DFT results

| crystal | space group | functional | remark | mixing energy relative to In₃GaTe₂Se₂ and Al₃GaTe₂Se₂ in the C2 structure [meV/atom] |
|---|---|---|---|---|
| AlIn2GaTe2Se2 | C2 | DFT-LDA | doubtful: it includes the strain energy of another functional's geometry | 57.91 |